Simulation summary

Ag7Ge (Fm-3m, no. 225), lattice parameters set to Pd7Ge values; PET-OMAD-S (machine-learned potential); modulus of rigidity (Hill average): 54.44 GPa; Young's modulus (Voigt–Reuss–Hill average): 151.0 GPa; second-order elastic constant C11: 258.2 GPa; second-order elastic constant C12: 203.9 GPa; second-order elastic constant C44: 86.53 GPa; polycrystalline Poisson's ratio ν (Hill average): 0.387
Ga3AlBN5 (R3m); DFT-PBEsol; lowest zone-center optical phonon frequency (negative if imaginary): 91.30 cm^-1
Pb2RuTaO6 (P4/mmm), at 15 GPa; DFT-r2SCAN; electronic DOS in a window of about ±0.2 eV centered on the Fermi energy: 0.203 states/eV per atom; spin polarization P close to the Fermi level: -88.67 %; largest local magnetic moment (spin contribution): 0.775 Bohr magnetons
Ga2Se4Zn (Fd-3m, no. 227), -1.5% strain applied along the [110] axis; PET-OMat-S (machine-learned potential); cell volume per atom: 22.6 Å³/atom